First-principles data

## Ga1 Rh1 Ta1 (Pnma), (210) slab
r2SCAN results
surface energy: 1.77 J m⁻²

## Cu1 K1 S4 Tb2 (Cmcm), (130) slab
r2SCAN results
surface energy: 0.51 J m⁻²